crystal & symmetry & system & functional & remark & result \\
\hline
AlGa2B3N6 & Cm & (010) surface, 12.9 Å film & r2SCAN & - & mean distance to the nearest neighbour 1.586 Å; distance between the film's outermost nuclei 12.35 Å; shortest distance between two atoms 1.454 Å \\
WC-type NbN & - & (11-20)-oriented surface, 11.7 Å thick & LDA & - & mean distance to the nearest neighbour 2.147 Å; distance between the film's outermost nuclei 10.03 Å; shortest distance between two atoms 2.032 Å \\
In & Im-3m, no. 229 & (111)-oriented surface, 15.1 Å thick & PBEsol & doubtful: the k-mesh, or the interpolation on it, may be too coarse & mean distance to the nearest neighbour 3.113 Å; distance between the film's outermost nuclei 13.03 Å; shortest distance between two atoms 3.048 Å \\
Sn3H & - & two-dimensional structure, Br substitution at the outermost H sites & PBE & - & mean distance to the nearest neighbour 2.690 Å; height between the outermost atoms 13.59 Å; distance from a replaced site to the nearest atom of the rest of the film 2.514 Å \\
La2Bi & I4/mmm, no. 139 & (100)-oriented surface, 6.9 Å thick & PBEsol & - & mean distance to the nearest neighbour 3.311 Å; distance between the film's outermost nuclei 5.777 Å; shortest distance between two atoms 3.265 Å \\
PdTeSe & P21/c, no. 14 & (010)-oriented surface, 12.8 Å thick & PBE & - & mean distance to the nearest neighbour 2.597 Å; distance between the film's outermost nuclei 11.38 Å; shortest distance between two atoms 2.416 Å \\
CoNiCu & Imm2, no. 44 & (100)-oriented surface, 3.7 Å thick & PBEsol & - & mean distance to the nearest neighbour 2.324 Å; distance between the film's outermost nuclei 2.451 Å; shortest distance between two atoms 2.123 Å \\
ordered KCl0.5I0.5 & R-3m, no. 166 & (11-20)-oriented surface, 9.1 Å thick & LDA & - & mean distance to the nearest neighbour 3.064 Å; distance between the film's outermost nuclei 7.223 Å; shortest distance between two atoms 2.942 Å \\
dhcp Al & P63/mmc & (0001) surface, 4.7 Å film & r2SCAN & - & mean distance to the nearest neighbour 2.808 Å; distance between the film's outermost nuclei 2.361 Å; shortest distance between two atoms 2.808 Å \\
YScCl6 & R3 & sheet, 2 layers & PBE+D3(BJ) & - & mean distance to the nearest neighbour 2.512 Å; height between the outermost atoms 8.847 Å; mean spacing of the layers 5.951 Å \\
CoNiI4 & C2/m, no. 12 & two-dimensional structure, 1L & rev-vdW-DF2 & - & mean distance to the nearest neighbour 2.656 Å; height between the outermost atoms 2.975 Å; lattice constant a 3.883 Å; lattice constant b 6.678 Å \\
Ta2C & R-3m, no. 166 & (11-20)-oriented surface, 4.6 Å thick & PBEsol & - & mean distance to the nearest neighbour 2.087 Å; distance between the film's outermost nuclei 3.024 Å; shortest distance between two atoms 2.055 Å \\